Simulation summary

Compound; Method; Remark; W–V pair migration energy along [11̄0] (Mo sites) [eV]; W–V pair migration energy along [114̄] (Mo sites) [eV]; E_m of the W interstitial/interstitialcy along [11̄0] [eV]; E_m of the W interstitial/interstitialcy along [114̄] [eV]
W diffusion along the Σ9 (221)[11̄0] STGB in bcc Mo; DFT-PBEsol; the same calculation in r2SCAN missed its lab check; 1.64; 2.22; 0.95; 2.59